The 99Ru Mössbauer spectrum of tetragonal Y5RuAg4 intermetallic in No. 123 was studied in r2SCAN, where its δ(Ru) relative to metallic Ru equals -0.15 mm/s, its Ru quadrupole coupling constant equals 0.11 mm/s, its EFG tensor eigenvalue V_zz for Ru equals 1.40 ×10²¹ V/m² and its quadrupole asymmetry parameter for ruthenium equals 0.00.
Within r2SCAN, the 99Ru Mössbauer spectrum of tetragonal CaRu2Si2 (calcium ruthenium silicide) in No. 139 is found to have a δ(Ru) relative to metallic Ru of -0.30 mm/s, a Ru quadrupole coupling constant of 0.75 mm/s, an EFG tensor eigenvalue V_zz for Ru of 9.64 ×10²¹ V/m² and a quadrupole asymmetry parameter for ruthenium of 0.00.
The 99Ru Mössbauer spectrum of orthorhombic Y4RuTe3 (yttrium ruthenium telluride) in No. 65 was studied in r2SCAN+rVV10, where its δ(Ru) relative to metallic Ru equals 0.39 mm/s, its Ru quadrupole coupling constant equals 1.52 mm/s, its EFG tensor eigenvalue V_zz for Ru equals 19.6 ×10²¹ V/m² and its quadrupole asymmetry parameter for ruthenium equals 0.29.
Within r2SCAN, the 99Ru Mössbauer spectrum of monoclinic Cu2RuO5 (copper ruthenium oxide) in No. 12 is found to have a δ(Ru) relative to metallic Ru of 0.36 mm/s, a Ru quadrupole coupling constant of -0.25 mm/s, an EFG tensor eigenvalue V_zz for Ru of -3.28 ×10²¹ V/m² and a quadrupole asymmetry parameter for ruthenium of 0.66.
Within r2SCAN, the 99Ru Mössbauer spectrum of tetragonal BaRuSi (barium ruthenium silicide) in No. 129 is found to have a δ(Ru) relative to metallic Ru of -0.34 mm/s, a Ru quadrupole coupling constant of 0.76 mm/s, an EFG tensor eigenvalue V_zz for Ru of 9.84 ×10²¹ V/m² and a quadrupole asymmetry parameter for ruthenium of 0.00.
The 99Ru Mössbauer spectrum of cubic TaFe2Ru intermetallic in No. 216 was studied in r2SCAN, where its δ(Ru) relative to metallic Ru equals 0.03 mm/s and its Ru quadrupole coupling constant equals 0.00 mm/s.
The 99Ru Mössbauer spectrum of orthorhombic La2MgRu intermetallic in No. 63 was studied in r2SCAN+rVV10, where its δ(Ru) relative to metallic Ru equals 0.36 mm/s, its Ru quadrupole coupling constant equals -0.95 mm/s, its EFG tensor eigenvalue V_zz for Ru equals -12.3 ×10²¹ V/m² and its quadrupole asymmetry parameter for ruthenium equals 0.01.
The 99Ru Mössbauer spectrum of tetragonal RuIr2Cu intermetallic in No. 123 was studied in r2SCAN, where its δ(Ru) relative to metallic Ru equals -0.07 mm/s, its Ru quadrupole coupling constant equals -0.21 mm/s, its EFG tensor eigenvalue V_zz for Ru equals -2.73 ×10²¹ V/m² and its quadrupole asymmetry parameter for ruthenium equals 0.00.
Within r2SCAN, the 99Ru Mössbauer spectrum of monoclinic Na2Ru(NO)(NO2)4(OH)·2H2O in No. 12 is found to have a δ(Ru) relative to metallic Ru of -0.15 mm/s, a Ru quadrupole coupling constant of -0.09 mm/s, an EFG tensor eigenvalue V_zz for Ru of -1.11 ×10²¹ V/m² and a quadrupole asymmetry parameter for ruthenium of 0.77.
The 99Ru Mössbauer spectrum of tetragonal Ti5RuZn4 intermetallic in No. 123 was studied in r2SCAN, where its δ(Ru) relative to metallic Ru equals 0.09 mm/s, its Ru quadrupole coupling constant equals -0.10 mm/s, its EFG tensor eigenvalue V_zz for Ru equals -1.32 ×10²¹ V/m² and its quadrupole asymmetry parameter for ruthenium equals 0.00.
Within r2SCAN, the 99Ru Mössbauer spectrum of tetragonal V5CrRu2 intermetallic in No. 139 is found to have a δ(Ru) relative to metallic Ru of 0.13 mm/s, a Ru quadrupole coupling constant of -0.21 mm/s, an EFG tensor eigenvalue V_zz for Ru of -2.74 ×10²¹ V/m² and a quadrupole asymmetry parameter for ruthenium of 0.00.
The 99Ru Mössbauer spectrum of monoclinic La4Ru2Zn3 intermetallic in No. 12 was studied in r2SCAN, where its δ(Ru) relative to metallic Ru equals -0.16 mm/s, its Ru quadrupole coupling constant equals 1.29 mm/s, its EFG tensor eigenvalue V_zz for Ru equals 16.7 ×10²¹ V/m² and its quadrupole asymmetry parameter for ruthenium equals 0.58.
Within r2SCAN, the 99Ru Mössbauer spectrum of tetragonal YScRu intermetallic in No. 107 is found to have a δ(Ru) relative to metallic Ru of 0.01 mm/s, a Ru quadrupole coupling constant of 0.50 mm/s, an EFG tensor eigenvalue V_zz for Ru of 6.44 ×10²¹ V/m² and a quadrupole asymmetry parameter for ruthenium of 0.00.
Within r2SCAN, the 99Ru Mössbauer spectrum of orthorhombic ZrRuAl intermetallic in No. 63 is found to have a δ(Ru) relative to metallic Ru of 0.00 mm/s, a Ru quadrupole coupling constant of -0.25 mm/s, an EFG tensor eigenvalue V_zz for Ru of -3.17 ×10²¹ V/m² and a quadrupole asymmetry parameter for ruthenium of 0.62.
The 99Ru Mössbauer spectrum of orthorhombic Y2Ru2Al intermetallic in No. 64 was studied in r2SCAN, where its δ(Ru) relative to metallic Ru equals -0.05 mm/s, its Ru quadrupole coupling constant equals -1.30 mm/s, its EFG tensor eigenvalue V_zz for Ru equals -16.8 ×10²¹ V/m² and its quadrupole asymmetry parameter for ruthenium equals 0.17.
Within r2SCAN+rVV10, the 99Ru Mössbauer spectrum of triclinic Ru(HF2)F4 in No. 2 is found to have a δ(Ru) relative to metallic Ru of -0.01 mm/s, a Ru quadrupole coupling constant of 1.46 mm/s, an EFG tensor eigenvalue V_zz for Ru of 18.8 ×10²¹ V/m² and a quadrupole asymmetry parameter for ruthenium of 0.02.
The 99Ru Mössbauer spectrum of Sc2RuPt in P4/mmm was studied in r2SCAN, where its δ(Ru) relative to metallic Ru equals -0.22 mm/s, its Ru quadrupole coupling constant equals -0.29 mm/s, its EFG tensor eigenvalue V_zz for Ru equals -3.80 ×10²¹ V/m² and its quadrupole asymmetry parameter for ruthenium equals 0.00.
Within r2SCAN, the 99Ru Mössbauer spectrum of La8CoNi2Ru in P2/m is found to have a δ(Ru) relative to metallic Ru of 0.38 mm/s, a Ru quadrupole coupling constant of 0.60 mm/s, an EFG tensor eigenvalue V_zz for Ru of 7.70 ×10²¹ V/m² and a quadrupole asymmetry parameter for ruthenium of 0.70.
Within r2SCAN, the 99Ru Mössbauer spectrum of tetragonal Fe4RuAl5 intermetallic in No. 123 is found to have a δ(Ru) relative to metallic Ru of -0.41 mm/s, a Ru quadrupole coupling constant of 0.36 mm/s, an EFG tensor eigenvalue V_zz for Ru of 4.70 ×10²¹ V/m² and a quadrupole asymmetry parameter for ruthenium of 0.76.
The 99Ru Mössbauer spectrum of NiRuAs6 in C2/m was studied in r2SCAN, where its δ(Ru) relative to metallic Ru equals -0.30 mm/s, its Ru quadrupole coupling constant equals -0.15 mm/s, its EFG tensor eigenvalue V_zz for Ru equals -1.91 ×10²¹ V/m² and its quadrupole asymmetry parameter for ruthenium equals 0.32.
The 99Ru Mössbauer spectrum of rhombohedral RuPt2Al4 intermetallic in No. 166 was studied in r2SCAN, where its δ(Ru) relative to metallic Ru equals -0.57 mm/s, its Ru quadrupole coupling constant equals -0.09 mm/s, its EFG tensor eigenvalue V_zz for Ru equals -1.18 ×10²¹ V/m² and its quadrupole asymmetry parameter for ruthenium equals 0.00.
The 99Ru Mössbauer spectrum of tetragonal Y3RuAg2 intermetallic in No. 123 was studied in r2SCAN, where its δ(Ru) relative to metallic Ru equals -0.12 mm/s, its Ru quadrupole coupling constant equals 0.19 mm/s, its EFG tensor eigenvalue V_zz for Ru equals 2.48 ×10²¹ V/m² and its quadrupole asymmetry parameter for ruthenium equals 0.00.
The 99Ru Mössbauer spectrum of V2RuPt in C2/m was studied in r2SCAN, where its δ(Ru) relative to metallic Ru equals -0.01 mm/s, its Ru quadrupole coupling constant equals -0.17 mm/s, its EFG tensor eigenvalue V_zz for Ru equals -2.17 ×10²¹ V/m² and its quadrupole asymmetry parameter for ruthenium equals 0.29.
Within r2SCAN, the 99Ru Mössbauer spectrum of triclinic Rb3RuF6 (rubidium ruthenium fluoride) in No. 2 is found to have a δ(Ru) relative to metallic Ru of -0.76 mm/s, a Ru quadrupole coupling constant of -1.81 mm/s, an EFG tensor eigenvalue V_zz for Ru of -23.4 ×10²¹ V/m² and a quadrupole asymmetry parameter for ruthenium of 0.05.
Within r2SCAN, the 99Ru Mössbauer spectrum of orthorhombic ErRuSi (erbium ruthenium silicide) in No. 62 is found to have a δ(Ru) relative to metallic Ru of -0.22 mm/s, a Ru quadrupole coupling constant of 0.49 mm/s, an EFG tensor eigenvalue V_zz for Ru of 6.28 ×10²¹ V/m² and a quadrupole asymmetry parameter for ruthenium of 0.24.
Within r2SCAN, the 99Ru Mössbauer spectrum of V2Mo3Ru in I41/amd is found to have a δ(Ru) relative to metallic Ru of 0.11 mm/s, a Ru quadrupole coupling constant of 0.23 mm/s, an EFG tensor eigenvalue V_zz for Ru of 3.00 ×10²¹ V/m² and a quadrupole asymmetry parameter for ruthenium of 0.00.
The 99Ru Mössbauer spectrum of Sc4CoRu2Ga in R-3m was studied in r2SCAN, where its δ(Ru) relative to metallic Ru equals 0.05 mm/s, its Ru quadrupole coupling constant equals -0.08 mm/s, its EFG tensor eigenvalue V_zz for Ru equals -0.99 ×10²¹ V/m² and its quadrupole asymmetry parameter for ruthenium equals 0.36.
Within r2SCAN, the 99Ru Mössbauer spectrum of orthorhombic Nb6Mn5Ru intermetallic in No. 71 is found to have a δ(Ru) relative to metallic Ru of 0.19 mm/s, a Ru quadrupole coupling constant of 0.07 mm/s, an EFG tensor eigenvalue V_zz for Ru of 0.95 ×10²¹ V/m² and a quadrupole asymmetry parameter for ruthenium of 0.86.
Within r2SCAN, the 99Ru Mössbauer spectrum of monoclinic V2Ni6Ru intermetallic in No. 12 is found to have a δ(Ru) relative to metallic Ru of 0.13 mm/s, a Ru quadrupole coupling constant of -0.81 mm/s, an EFG tensor eigenvalue V_zz for Ru of -10.4 ×10²¹ V/m² and a quadrupole asymmetry parameter for ruthenium of 0.05.
The 99Ru Mössbauer spectrum of Sc4Ru2PdIn in R-3m was studied in r2SCAN, where its δ(Ru) relative to metallic Ru equals -0.04 mm/s, its Ru quadrupole coupling constant equals -0.09 mm/s, its EFG tensor eigenvalue V_zz for Ru equals -1.10 ×10²¹ V/m² and its quadrupole asymmetry parameter for ruthenium equals 0.00.
Within r2SCAN, the 99Ru Mössbauer spectrum of tetragonal LaRu2B2 (lanthanum ruthenium boride) in No. 139 is found to have a δ(Ru) relative to metallic Ru of -0.10 mm/s, a Ru quadrupole coupling constant of 1.22 mm/s, an EFG tensor eigenvalue V_zz for Ru of 15.7 ×10²¹ V/m² and a quadrupole asymmetry parameter for ruthenium of 0.00.
Within r2SCAN+rVV10, the 99Ru Mössbauer spectrum of trigonal KNiRuCl6 (potassium nickel ruthenium chloride) in No. 149 is found to have a δ(Ru) relative to metallic Ru of -0.64 mm/s, a Ru quadrupole coupling constant of -1.54 mm/s, an EFG tensor eigenvalue V_zz for Ru of -19.9 ×10²¹ V/m² and a quadrupole asymmetry parameter for ruthenium of 0.24.